{"compound": "tetragonal Ni₆AlGe", "space_group": "#123", "method": "DFT-r2SCAN", "reflectance (450 nm) [%]": 62, "reflectance (550 nm) [%]": 68, "reflectance (633 nm) [%]": 69, "reflectance (650 nm) [%]": 69}